Simulation summary

Q: What does HSE06-D3(BJ)//r²SCAN+rVV10 give for the etch step SF6(g) → F (on 3 Mo) + SF5 (near the surface, with no covalent bond to it), where the SF5 is held as an anion (SF6 breaking its S-F bond) on monolayer MoS2, with one top S in 16 missing (1.40 nm² cell) (remark: its k-points omit Γ, so the gap may be too wide)?
A: The computed pre-reaction bandgap of the thin slab with surface states is 1.68 eV, the highest occupied level of the slab relative to the vacuum level before reaction is -6.28 eV, the E_LUMO − E_vac of the slab before reaction is -4.60 eV, the computed transition-state bandgap of the thin slab with surface states is 1.42 eV and the computed bandgap of the thin slab with surface states in the adsorbed-product configuration is 1.35 eV.

Task: estimate the RPBE//r²SCAN+rVV10 result for a rearranged form of bare β-Si3N4(0001), after replacing 2 N by 3 O at 2.0 places per nm² (1.50 nm² cell) (remark: a rebuilt layer, which a real surface needn't reach).
Answer: modification-induced vacuum level shift, measured against the potential deep inside the slab 0.30 eV

Task: estimate the RPBE//rev-vdW-DF2 result for MoO(OH)Cl(ads) on β-Mo₂N(001) (Mo/N-term.) (remark: the same calculation in rev-vdW-DF2 missed its lab check).
Answer: formation energy w.r.t. Mo(s) + HCl(g) + H₂O(g) + H₂(g) -2.39 eV

Task: estimate the PBE0-D3(BJ)//ωB97X-D3(BJ) result for the gas-phase dissociative electron attachment e⁻ + MgEt(NH2) → Mg(NH2) + C2H5⁻ (remark: not checked against measurements).
Answer: Eth (thermochemical, 0 K) 2.64 eV

Q: What does r²SCAN+rVV10 give for wurtzite AlN with B on 8.33% of the cation sites ((0001) film at +1% biaxial strain, one quasi-random Al44B4N48 cell, uniform polarization reversal through the layered hexagonal structure)?
A: The half the switched polarization along c is 134.3 μC cm⁻², the mean anion–cation relative displacement is 1.131 Å and the effective charge of an anion over its travel is -2.99 e.

Task: estimate the r²SCAN (VASP) result for Ca on Al's site at the intrinsic stacking fault on (111) in Al [Fm-3m] (remark: this method missed its lab check).
Answer: Δγ per 1% of sites (dilute random solution estimate) -17.6 mJ/m²

Task: estimate the PBE0-D3(BJ)//ωB97X-D3(BJ) result for the gas-phase dissociative electron attachment e⁻ + SiF2(OSiMe3) → SiF2 + OSiMe3⁻ (remark: not checked against measurements).
Answer: Eth (thermochemical, 0 K) 0.99 eV

Q: What does ωB97X-D3(BJ) give for gaseous NiCl2(OH2)⁺ (doublet, cation of: aquadichloronickel)?
A: The shortest central atom–ligand distance d(Ni–Cl) is 2.124 Å, the longest Ni–Cl distance from the central atom to a ligand is 2.174 Å, the internuclear separation R(Ni–O) is 1.946 Å, the angle subtended at Ni by two Cl atoms is 75 °, the smallest ∠(Cl–Ni–O) is 112 ° and the θ_max(Cl–Ni–O) is 141 °.

Q: What does transition-state theory on HSE06-D3(BJ)//r²SCAN+rVV10 give for the reaction Hf(NMe2)4 → HfC8H24N4(H)* (in which the surface's O-H bond parts, with what it took from the surface in brackets; Hf(NMe2)4 = tetrakis(dimethylamido)hafnium) at a full inhibitor layer of (dimethylamino)trimethylsilane (bound by SiMe3(NMe2) + H* → SiC3H9* + C2H7N; 2.5 per nm²), less one molecule per cell, on amorphous HfO₂ film surface with an areal OH density of 6.7/nm² (cell footprint 1.19 nm², gas pressure set to 10 Pa) (remark: not checked against measurements; from a constrained structure, not a true saddle; one patch of a glass that a learned potential made; the product can fall back, so it assumes a further step that takes 1 s; with estimated vibrations)?
A: The log10 of the net turnover frequency in s⁻¹ at 150 °C, neglecting competing reactions is -4.6, the log10 of the net turnover frequency in s⁻¹ at 250 °C, neglecting competing reactions is -7.7 and the log10 of the net turnover frequency in s⁻¹ at 350 °C, neglecting competing reactions is -9.8.

Q: What does ωB97M-V//ωB97X-D3(BJ) give for gaseous IrHF2 (name: difluorohydridoiridium) (remark: the singlet is spin-contaminated, so the true gap is probably about twice this)?
A: The singlet energy relative to the triplet (without ZPE) is 0.29 eV.

Task: estimate the PBE0-D3(BJ)//ωB97X-D3(BJ) result for gaseous BMe2(StBu) (name: (tert-butanethiolato)dimethylborane) (remark: not checked against measurements).
Answer: vertical IE 9.00 eV and adiabatic ionization energy 8.41 eV

Q: What does r²SCAN on HSE06 geometries give for a Zn vacancy (V_Zn) in wurtzite zinc oxide (charge 0, spin 1, about Cs symmetry, nucleus: O with 3 Zn at 1.89 to 1.90 Å, 3.51 Å from the atom with the most spin) (remark: in a test radical the isotropic part was over 25% off the all-electron value)?
A: The isotropic ¹⁷O HFCC is -8.40 MHz and the anisotropic ¹⁷O hyperfine coupling constant b (A∥ = a + 2b) is -8.54 MHz.

Task: estimate the optB88-vdW//rev-vdW-DF2 result for Ti(HN(CH₃)₂)(NH₂)(ad) → Ti(NH₂)(ad) + HN(CH₃)₂(ad) on TiN(100) (N/Ti termination) (remark: the same calculation in rev-vdW-DF2 missed its lab check).
Answer: barrier height from the adsorbed reactant to the transition state 0.97 eV

Task: estimate the r²SCAN+rVV10//rev-vdW-DF2 result for AlF₂* -> AlF* + F* on γ-TiAl(110) with Al termination (remark: this method puts whole depositions too far uphill; the slab's lower magnetic state isn't used).
Answer: reaction energy with each species adsorbed separately 0.50 eV

Task: estimate the r²SCAN with semicore states result for a Ga atom (bonded to 4 O at 1.82 to 1.87 Å) (the highest in coupling of 3 such) in amorphous multicomponent oxide with In, Ga and Zn cations in a mole ratio of 1:1:4 (defect-free, melt-quenched sample 2) (remark: such values missed their lab check; a learned potential made the glass).
Answer: C_Q(⁷¹Ga) 18.3 MHz

Q: What does harmonic transition-state theory on RPBE//rev-vdW-DF2 give for the reaction MoO(acac)2(OH)* + H* → MoO(acac)2* + H2O* on Mo(110) (acac: acetylacetonate) (remark: only an estimate, as no saddle converged)?
A: The log10 of the forward rate coefficient in s⁻¹ per surface site at 200 °C, for unit coverages of the reactants is -1.3, the log10 of the forward rate coefficient in s⁻¹ per surface site at 300 °C, for unit coverages of the reactants is 1.4, the log10 of the forward rate coefficient in s⁻¹ per surface site at 400 °C, for unit coverages of the reactants is 3.2 and the log10(k_rev/s⁻¹) at 300 °C, per site at unit coverages is 5.7.